| Formula | Space group | Case | Theory | Remark | Result | experimental value |
|---|---|---|---|---|---|---|
| MnS2 | Fd-3m | - | GGA-PBE | doubtful: the average over energy may be far from the value at the Fermi level itself, and can even change the other way | spin polarisation of the electronic states near the Fermi level -10.18 % | - |
| TiC | P6_3/mmc | substitutional phosphorus impurity at the carbon site (P(C)), substitution level 1/16 | LDA | doubtful: it includes the strain energy of another functional's geometry | energy of substitution 0.51 eV | - |
| TaMoN | P4/nmm | (1 0 0) slab, 6.2 Å slab | GGA-PBE | - | density of states within about 0.2 eV of the Fermi energy 0.700 states/eV per atom | - |
| ScAlSe3 | P3m1 | Pb substituting for Al, 1 in 7 | r2SCAN+D3(BJ) | - | a-axis length 3.898 Å; length of lattice vector c 9.574 Å; mean dopant-site bond length (CN = 4) 2.827 Å; relative change in volume per atom 3.197 % | - |
| WMo3SeS5Te2 | Pm | - | optB88-vdW | - | volume 21.0 Å3/atom | - |
| InN | F-43m | - | GGA-PBE | - | incompressibility 121 GPa | InN (wurtzite, P63mc): bulk modulus 139 GPa (X-ray) |
| Pt2Mo-type MoNi2 | - | (0 0 1) slab, 7.6 Å slab | GGA-PBEsol | - | density of states within about 0.2 eV of the Fermi energy 1.194 states/eV per atom | - |
| Sn2GeSiO8 | C2 | neutral antisite silicon on the tin sublattice (Si(Sn)), supercell size: 24 atoms | GGA-PBEsol | - | mean radial displacement of the defect's first coordination shell (positive outward) -0.320 Å; displacement d_max of the most displaced host atom 0.376 Å | - |